DFT results

Task: estimate the PBEsol on r2SCAN+rVV10 geometries result for perovskite BaZrO3 with 2 Sn for Zr in 8 formula units (one quasi-random cell, stress-free, space group P4/mmm, pseudocubic axes a ≤ b ≤ c) (remark: not checked against measurements; its symmetry isn't settled).
Answer: mean Born effective charge of Ba along a 2.76 e, mean Born effective charge of Ba along b 2.76 e, mean Born effective charge of Ba along c 2.75 e, mean Born effective charge of Sn along a 4.62 e, mean Born effective charge of Sn along b 4.62 e and mean Born effective charge of Sn along c 4.54 e